Calculated properties

Sc₃MgAl₂ (space group P4/mmm) / r²SCAN / Sc 3d orbital occupancy per atom 2.0 / centre of gravity of the occupied Sc 3d states with respect to the Fermi energy -1.48 eV / Al 3p orbital occupancy per atom 2.5 / centre of gravity of the occupied Al 3p states with respect to the Fermi energy -2.49 eV
MnPd₇ (space group Fm-3m) / r²SCAN / formation energy from the elements -0.20 eV/atom
LiCuGa₂S₄ (space group I-4) / r²SCAN / zz component of the Li electric-field-gradient tensor in its principal axis system 0.035 ×10²¹ V/m² / lithium electric field gradient (EFG) asymmetry parameter 0.00 / unsigned quadrupole coupling constant (QCC) of Li 0.034 MHz / highest pure quadrupole resonance frequency of lithium 0.017 MHz / zz component of the Cu electric-field-gradient tensor in its principal axis system 1.51 ×10²¹ V/m² / copper electric field gradient (EFG) asymmetry parameter 0.00
Mn5Rh6Sb (space group Immm) / r²SCAN / density of states at the Fermi level 0.49 per eV per atom
C₁₈H₂₆F₁₂HgN₂P₂S₂ (space group P-1) / r2SCAN+rVV10 shifted to the HSE06 gap / energy at which direct absorption first reaches 1 per micrometre 3.95 eV / theoretical absorption onset relative to the band gap 0.20 eV / energy at which direct absorption first reaches 10 per micrometre 4.21 eV / 589 nm absorption coefficient due to k-conserving transitions 0.00 per μm / ideal solar conversion efficiency of a 0.5 micron thick PV cell without phonon-assisted absorption 0.1 %
LaFeCoSi2 (space group I-4m2) / r²SCAN / Co 3d orbital occupancy per atom 7.9 / centre of gravity of the occupied Co 3d states with respect to the Fermi energy -2.12 eV / Si 3p orbital occupancy per atom 3.0 / centre of gravity of the occupied Si 3p states with respect to the Fermi energy -3.19 eV
Na₂MnSi₂O₆ (space group Pnnm) / r2SCAN+U / Mn 3d orbital occupancy per atom 5.2 / Mn 3d-band center vs. VBM (occupied states) -3.00 eV / Si 3p orbital occupancy per atom 0.9 / Si 3p-band center vs. VBM (occupied states) -6.33 eV / O 2p orbital occupancy per atom 5.2 / O 2p-band center vs. VBM (occupied states) -4.48 eV
LaPdAl4Ge2 (space group R-3m) / r²SCAN / real part of the dielectric function at 633 nm 12 / imaginary part of the relative permittivity at 633 nm 26
Y₂NbPt₉ (space group P4/mmm) / r²SCAN / real part of the dielectric function at 633 nm 19 / imaginary part of the relative permittivity at 633 nm 38
PbIn₂NpCl₈ (space group P2/m) / r2SCAN+rVV10 / shortest Np–Cl distance 2.56 Å / shortest Pb–Cl distance 2.85 Å / shortest In–Cl distance 2.91 Å
Na₂BaSnS₄ (space group I-42m) / r2SCAN+rVV10 / Ba 5p orbital occupancy per atom 6.0 / Ba 5p-band center vs. VBM (occupied states) -11.97 eV / Sn 5s orbital occupancy per atom 1.1 / Sn 5s-band center vs. VBM (occupied states) -7.69 eV / Sn 5p orbital occupancy per atom 2.0 / S 3p orbital occupancy per atom 5.0
BaGe3 (space group P63/mmc) / r²SCAN / density of states at the Fermi level 0.34 per eV per atom
BaMg4Ag2Zn (space group R-3m) / r²SCAN / cell volume per atom 24.5 A^3/atom
Y₂SnSe (space group I4₁/amd) / r2SCAN+rVV10 (remark: metallic, and in good metals electrons carry most of the heat) / K/G 1.61 / longitudinal elastic wave velocity (v_l) 4.62 km s⁻¹ / transverse sound velocity 2.69 km s⁻¹ / average elastic wave velocity v_m 2.99 km s⁻¹ / Debye temperature 297 K / minimum phonon thermal conductivity 0.62 W/(m K)
Al2V2O7 (space group C2/c) / r2SCAN+U / cell volume per atom 11.4 A^3/atom
Na2Y2B2TeO10 (space group P21/c) / r²SCAN / theoretical E_g 3.91 eV
CuMn₄O₈ (space group C2/m) / r2SCAN+U / depth of the opposite-spin VBM below the overall VBM 0.98 eV / fully spin-polarised energy range at the bottom of the conduction band 0.94 eV
Ni₃PtO₂(BO₃)₂ (space group C2/m) / r2SCAN+U / average volume of nickel atoms by Bader partitioning 8.8 Å^3 / average volume of platinum atoms by Bader partitioning 12.3 Å^3 / average volume of boron atoms by Bader partitioning 1.6 Å^3 / average volume of oxygen atoms by Bader partitioning 11.6 Å^3
CsCrP₂Se₄S₃ (space group C2) / r2SCAN+rVV10 / cell volume per atom 26.6 A^3/atom
PbAc₂Br₂ (space group R-3m) / r2SCAN shifted to the HSE06 gap with spin–orbit coupling / ordinary refractive index at 589 nm 2.23 / refractive index for 589 nm light polarised parallel to the c-axis 3.26
C₁₂H₁₅FN₂O₄ (space group C2) / r2SCAN+rVV10 / hole effective mass along the a axis 16 mₑ / m_h* (⊥ ab plane) 31 mₑ
CsRbRe₂O₈ (space group R-3m) / r²SCAN / electron effective mass m* 5.50 mₑ
La₈IrAg₂ (space group C2/m) / r²SCAN / Drude plasma frequency 2.30 eV / r.m.s. Fermi speed 2.53 ×10⁵ m/s / figure of merit ρ_0λ 25.6 ×10⁻¹⁶ Ω m² / lowest plasma frequency ω_p 2.00 eV / maximum Drude plasma frequency 2.54 eV / figure of merit ρλ along the optimal transport axis 22.0 ×10⁻¹⁶ Ω m²
RbNpF₅ (space group C2/c) / r2SCAN+U / formation energy from the elements -3.67 eV/atom